gas-phase reaction HfCp2Cl2 + Si(O)(OSiH3)2 → Hf(OSi(OSiH3)2(cyclo[CHCHCHCHCH]))CpCl2, second reactant: a molecular model of a silanone, which is an Si=O; surface modeled: silica by r2SCAN-D4//ωB97X-D3(BJ) (remark: not checked against measurements) → enthalpy barrier at 298 K with respect to the free reactants on the singlet potential energy surface 29.3 kJ/mol
gas-phase abstraction Ir(EtCp)(cod) + H → Ir(cyclo[CH2CH2CHCHCH2CHCHCH])(EtCp) + H2, cod: 1,5-cyclooctadiene by r2SCAN-D4//ωB97X-D3(BJ) (remark: the same calculation in ωB97M-V missed its lab check on activation energies) → enthalpy of the doublet transition state relative to the separated reactants at 298 K -17.4 kJ/mol
gas-phase reaction WOCl4 + H2 → W(O)HCl3 + HCl by ωB97M(2)//PBE0-D3(BJ) (remark: not checked against measurements) → Δ‡H (one step, 298 K, from separated reactants) 155.3 kJ/mol
gas-phase reaction MoOBr3 + SiH4 → Mo(O)HBr2 + SiH3Br by CCSD(T)//PBE0-D3(BJ) (remark: not checked against measurements) → Δ‡H (one step, 298 K, from separated reactants) 53.7 kJ/mol
gas-phase reaction Se(NHMe)2 → SeH(NHMe) + HN=CH2 by r2SCAN-D4//PBE0-D3(BJ) (remark: not checked against measurements) → enthalpy of activation at 298 K (one step) 172.1 kJ/mol
gas-phase reaction WO2Br2 + NH3 → WO2Br(NH2) + HBr by r2SCAN-D4//PBE0-D3(BJ) (remark: not checked against measurements; the barrier from the reactants' complex may be much higher) → Δ‡H (one step, 298 K, from separated reactants) 53.8 kJ/mol
gas-phase reaction Ge(NEt2)4 + HF → GeF(NEt2)3 + HNEt2 by r2SCAN-D4//PBE0-D3(BJ) (remark: not checked against measurements; the reactants first form a complex; the barrier from the reactants' complex may be much higher) → Δ‡H (one step, 298 K, from separated reactants) -13.5 kJ/mol
AlH(CH₃)₂ + Si₂H₆ → Al(SiH₃)(CH₃)₂ + SiH₄ (silylation, gas phase) by PW6B95-D3(BJ)//ωB97X-D3(BJ) (remark: not checked against measurements) → enthalpy barrier at 298 K with respect to the free reactants on the singlet potential energy surface 49.8 kJ/mol
gas-phase HCl activation by PtCl₂(CO) through oxidative addition to yield PtHCl₃(CO) by r2SCAN-D4//ωB97X-D3(BJ) (remark: the same calculation in ωB97M-V missed its lab check on activation energies) → enthalpy barrier at 298 K with respect to the free reactants on the singlet potential energy surface -6.6 kJ/mol
gas-phase reaction Ru(tmm)(CO)2 + HOSiH2OSiH2OH → RuH(OSiH2OSiH2OH)(tmm)(CO)2, second reactant: a molecular model of a pair of neighbouring silanols; surface modeled: silica; tmm: trimethylenemethane by PBE0-D3(BJ)//ωB97X-D3(BJ) (remark: not checked against measurements; a proton relay through the neighboring OH wasn't searched, and can be far lower) → enthalpy of activation at 298 K (triplet pathway, from separated reactants) 215.8 kJ/mol
the gas-phase abstraction TaBr5 + CH3 → TaBr4 + CH3Br by ωB97M-V//ωB97X-D3(BJ) (remark: this method missed its lab check on activation energies; strong spin-orbit coupling is left out) → enthalpy of the doublet transition state relative to the separated reactants at 298 K 25.7 kJ/mol
gas-phase reaction ZnH(CF3) → Zn + CHF3 by PBE0-D3(BJ) (remark: not checked against measurements) → enthalpy of activation at 298 K (one step) 310.6 kJ/mol, entropy of activation at 298 K and 1 bar (one step) 28 J/(mol K)
the gas-phase reaction Zr(tBu)(NMe2)3 → ZrH(NMe2)3 + Me2C=CH2 by PBE0-D3(BJ) (remark: not checked against measurements) → enthalpy of activation at 298 K (one step) 125.9 kJ/mol, entropy of activation at 298 K and 1 bar (one step) -4 J/(mol K)
gas-phase reaction Sr(C5Me5)2 + H2O → Sr(C5Me5)(OH) + C5Me5H by ωB97M(2)//PBE0-D3(BJ) (remark: not checked against measurements; the saddle lies below the separated products; the reactants first form a complex; the barrier from the reactants' complex may be much higher) → Δ‡H (one step, 298 K, from separated reactants) -7.3 kJ/mol
gas-phase oxygen transfer Ru(C2H5)Cp(CO) + N2O → RuO(C2H5)Cp(CO) + N2 by PBE0-D3(BJ)//ωB97X-D3(BJ) (remark: the same calculation in ωB97M-V missed its lab check on activation energies) → enthalpy barrier at 298 K with respect to the free reactants on the singlet potential energy surface 128.8 kJ/mol
gas-phase reaction ZrEt4 + NH3 → ZrEt3(NH2) + C2H6 by ωB97M(2)//PBE0-D3(BJ) (remark: not checked against measurements; the barrier from the reactants' complex may be much higher) → Δ‡H (one step, 298 K, from separated reactants) 14.9 kJ/mol
the gas-phase reaction NbO(OtBu)3 → NbO(OH)(OtBu)2 + Me2C=CH2 by PBE0-D3(BJ) (remark: not checked against measurements) → enthalpy of activation at 298 K (one step) 213.8 kJ/mol, entropy of activation at 298 K and 1 bar (one step) 27 J/(mol K)
the gas-phase protolysis Rh(CH2CHCH2)(CO)2 + HCl → RhCl(CO)2 + CH3CHCH2 by r2SCAN-D4//ωB97X-D3(BJ) (remark: the same calculation in ωB97M-V missed its lab check on activation energies; a lower saddle may exist) → enthalpy barrier at 298 K with respect to the free reactants on the singlet potential energy surface 46.7 kJ/mol
gas-phase reaction Rh(allyl)3 + NH3 → Rh(allyl)2(NH2) + propene by ωB97M(2)//PBE0-D3(BJ) (remark: not checked against measurements; the barrier from the reactants' complex may be much higher) → Δ‡H (one step, 298 K, from separated reactants) 156.2 kJ/mol
gas-phase reaction GaI3 + H2O → GaI2(OH) + HI by r2SCAN-D4//PBE0-D3(BJ) (remark: not checked against measurements; the saddle lies below the separated products; the barrier from the reactants' complex may be much higher) → Δ‡H (one step, 298 K, from separated reactants) 46.0 kJ/mol
the gas-phase reaction SiF3(NEtMe) → SiHF3 + MeN=CHMe by CCSD(T)//PBE0-D3(BJ) (remark: not checked against measurements) → enthalpy of activation at 298 K (one step) 304.3 kJ/mol
the gas-phase ligand exchange SiBr4 + Al(CH3)2Cl → SiBr3Cl + Al(CH3)2Br by PW6B95-D3(BJ)//ωB97X-D3(BJ) (remark: not checked against measurements) → enthalpy barrier at 298 K with respect to the free reactants on the singlet potential energy surface 50.3 kJ/mol
reaction of Al(CH₃)₃ with H₂O₂ to form Al(CH₃)₂(OOH) and CH₄ in the gas phase by PBE0-D3(BJ)//ωB97X-D3(BJ) (remark: the same calculation in ωB97M-V missed its lab check on activation energies) → enthalpy barrier at 298 K with respect to the free reactants on the singlet potential energy surface -17.1 kJ/mol
gas-phase reaction MoOCl4 + Si(NH2)(OSiH3)3 → MoO(NH2)Cl3 + SiCl(OSiH3)3, second reactant: a molecular model of an amino group on oxide; surface modeled: silicon oxynitride by PW6B95-D3(BJ)//ωB97X-D3(BJ) (remark: not checked against measurements) → enthalpy barrier at 298 K with respect to the free reactants on the singlet potential energy surface 9.4 kJ/mol